Simulation summary

Task: estimate the transition-state theory on HSE06-D3(BJ)//r²SCAN+rVV10 result for the reaction O-H* + InMe3 → O-InMe2* + CH4 (InMe3 = trimethylindium) at a full inhibitor layer of aniline (bound by aniline + OH* → C6H6N* + H2O; 4.5 per nm²), less one molecule per cell, on amorphous Al2O3 with 7.2 OH/nm² (1.11 nm² cell, gas at 10 Pa) (remark: not checked against measurements; one patch of a glass that a learned potential made; the slab has a lower form; with estimated vibrations).
Answer: Arrhenius Ea of the reaction from the adsorbed state at 250 °C 1.36 eV, log10 of the rate constant from the adsorbed state in s⁻¹ at 250 °C 0.1, log10(k_rev/s⁻¹) at 250 °C -3.7 and log10 of the reactive sticking probability at 250 °C -9.8

Task: estimate the transition-state theory on rev-vdW-DF2//r²SCAN+rVV10 result for bis(cyclopentadienyl)dihydridomolybdenum adsorbed on a full inhibitor layer of aniline (bound by aniline → C6H6N* + ½ H2; 2.7 per nm²) on W(110) (clean surface) (1.48 nm² cell) (remark: not checked against measurements; with estimated vibrations).
Answer: Arrhenius activation energy of molecular desorption at 250 °C 0.68 eV, decadic logarithm of the molecular desorption rate constant in s⁻¹ at 150 °C 8.9, decadic logarithm of the molecular desorption rate constant in s⁻¹ at 250 °C 10.5 and decadic logarithm of the molecular desorption rate constant in s⁻¹ at 350 °C 11.5

Q: What does transition-state theory on rev-vdW-DF2//r²SCAN+rVV10 give for the reaction [C4H9S]* + Ru(tmm)(CO)3 → [C4H9S]Ru(tmm)(CO)2* + CO (Ru(tmm)(CO)3 = tricarbonyl(trimethylenemethane)ruthenium) at a full inhibitor layer of butanethiol (bound by BuSH → C4H9S* + ½ H2; 6.1 per nm²) on Cu(111) (clean surface) (1.48 nm² cell, gas at 10 Pa) (remark: not checked against measurements; from a constrained structure, not a true saddle; the final products' energy is unknown; with estimated vibrations)?
A: The log10 of the net turnover frequency in s⁻¹ at 150 °C, neglecting competing reactions is -90.7, the log10 of the net turnover frequency in s⁻¹ at 250 °C, neglecting competing reactions is -73.6 and the log10 of the net turnover frequency in s⁻¹ at 350 °C, neglecting competing reactions is -61.9.

Task: estimate the transition-state theory on optB88-vdW//r²SCAN+rVV10 result for the reaction Al(iBu)3 → Al(iBu)2* + iBu* (Al(iBu)3 = triisobutylaluminium) at a full inhibitor layer of butanethiol (bound by BuSH → C4H9S* + ½ H2; 5.7 per nm²), less one molecule per cell, on Ru(0001) (clean surface) (1.57 nm² cell, gas at 10 Pa) (remark: not checked against measurements; from a constrained structure, not a true saddle; the final products' energy is unknown; with estimated vibrations).
Answer: log10 of the net turnover frequency in s⁻¹ at 150 °C, neglecting competing reactions -41.4, log10 of the net turnover frequency in s⁻¹ at 250 °C, neglecting competing reactions -34.0 and log10 of the net turnover frequency in s⁻¹ at 350 °C, neglecting competing reactions -28.9

Task: estimate the transition-state theory on optB88-vdW//r²SCAN+rVV10 result for bis(ethylcyclopentadienyl)ruthenium adsorbed on a full inhibitor layer of (dimethylamino)trimethylsilane (bound by SiMe3(NMe2) + H* → SiC3H9* + C2H7N; 2.8 per nm²), less one molecule per cell, on (0001)-oriented wurtzite ZnO with a hydroxyl-terminated surface carrying 5.6 bridged OH groups/nm² (1.44 nm² cell) (remark: not checked against measurements; the polar slab has an unscreened field; with estimated vibrations).
Answer: Arrhenius activation energy of molecular desorption at 250 °C 1.10 eV, decadic logarithm of the molecular desorption rate constant in s⁻¹ at 150 °C 5.1, decadic logarithm of the molecular desorption rate constant in s⁻¹ at 250 °C 7.6 and decadic logarithm of the molecular desorption rate constant in s⁻¹ at 350 °C 9.3

Q: What does transition-state theory on r²SCAN+rVV10 give for the reaction O-H* + AlH3(NMe3) → O-AlH2(NMe3)* + H2 (AlH3(NMe3) = trihydrido(trimethylamine)aluminium) at a full inhibitor layer of (dimethylamino)trimethylsilane (bound by SiMe3(NMe2) + H* → SiC3H9* + C2H7N; 0.7 per nm²) on methylated amorphous SiO2 with 2.8 Si-CH3/nm² and 1.4 OH/nm² (model of SiOCH) (1.45 nm² cell, gas at 10 Pa) (remark: not checked against measurements; one patch of a glass that a learned potential made; the slab may have a lower form; with estimated vibrations)?
A: The log10 of the net turnover frequency in s⁻¹ at 150 °C, neglecting competing reactions is -10.8, the log10 of the net turnover frequency in s⁻¹ at 250 °C, neglecting competing reactions is -8.9 and the log10 of the net turnover frequency in s⁻¹ at 350 °C, neglecting competing reactions is -7.5.

Q: What does transition-state theory on rev-vdW-DF2//r²SCAN+rVV10 give for the reaction SiH3(NSi2H6) → SiH2(NSi2H6)* + H* at a full inhibitor layer of butanethiol (bound by BuSH → C4H9S* + ½ H2; 5.6 per nm²), less one molecule per cell, on TiN(100) (clean surface) (1.78 nm² cell, gas at 10 Pa) (remark: not checked against measurements; its electronic state is in doubt; the reference layer relaxed to a lower form; with estimated vibrations)?
A: The Arrhenius Ea of the reaction from the adsorbed state at 250 °C is 1.53 eV and the log10 of the rate constant from the adsorbed state in s⁻¹ at 250 °C is -6.3.

Q: What does transition-state theory on optB88-vdW//r²SCAN+rVV10 give for the reaction [C4H9S]* + MoCl5 → Cl* + [C4H9S]MoCl4 at a full inhibitor layer of butanethiol (bound by BuSH → C4H9S* + ½ H2; 5.4 per nm²) on Pt(111) (clean surface) (1.67 nm² cell, gas at 10 Pa) (remark: not checked against measurements; a lower path may exist; each molecule is taken to wait as the bound ion; from a constrained structure, not a true saddle; its electronic state is in doubt; the top may be a constrained point on the way into the layer; with estimated vibrations)?
A: The log10(k_rev/s⁻¹) at 400 °C is -2.7.